1. polar orthorhombic (Pca21) HfO2 with N on 9.38% of the anion sites and compensating vacancies on 4.69% of the O sites, stress-free, Hf32O55N6 cell: r2SCAN+rVV10 (remark: not checked against measurements) a-axis lattice parameter 5.206 Å, b-axis lattice constant 5.028 Å, cell length c 5.086 Å